Computed values

formula & system & method & remark & result \\
\hline
isolated slab with 12 metal-atom layers built from bulk ferroelectric Pca21 Hf0.5Zr0.5O2 in the (011) orientation & polar axis c, Hf and Zr in alternate planes, with 3 H2O taken up on each face and 1 × (H⁺ taken off on the positive face and H⁺ added on the negative face) per 37 Å² cell & one-shot HSE06 on r²SCAN+rVV10 orbitals and geometries & not checked against measurements; some molecules are loosely bound and turn easily; sensitive to the arrangement of H; the k-mesh can miss a band edge & electron affinity (from the bulk band edge, polarization's positive face) 1.54 eV; electron affinity (from the bulk band edge, polarization's negative face) 1.51 eV \\
free-standing (110)-cut membrane of rutile-structured TiO2 (P42/mnm) comprising 4 cationic layers & bare & r²SCAN+rVV10 & not checked against measurements; the k-mesh can miss a band edge & electron affinity (from the bulk band edge, mean of both faces) 5.27 eV \\
a free-standing (011) film of 4 cation layers cut from polar orthorhombic (Pca21) HfO2 & polar axis c, bare & r²SCAN+rVV10 & not checked against measurements; it may have no barrier to the lower form; only metastable; the k-mesh can miss a band edge & electron affinity (from the bulk band edge, polarization's positive face) 1.28 eV; electron affinity (from the bulk band edge, polarization's negative face) 1.97 eV \\
vacuum-separated ZrO2 (001) slab containing 4 cation layers and constructed from the monoclinic structure (space group P21/c) & bare & one-shot HSE06 on r²SCAN+rVV10 orbitals and geometries & not checked against measurements; the k-mesh can miss a band edge & electron affinity (from the bulk band edge, mean of both faces) 3.06 eV \\